Within r2SCAN+U, with Eu²⁺ and U = 5 eV, europous fluoride (EuF2) (space group P4/nmm, No. 129) is found to have a position of the lowest unoccupied 4f level (r2SCAN+U) of 15.1 eV and a r2SCAN+U energy of the highest occupied 4f state of 4.3 eV.

EuSO4 (space group I41/a) was studied in r2SCAN+U, with Eu²⁺ and U = 5 eV, where its position of the lowest unoccupied 4f level (r2SCAN+U) equals 13.1 eV and its r2SCAN+U energy of the highest occupied 4f state equals 2.2 eV.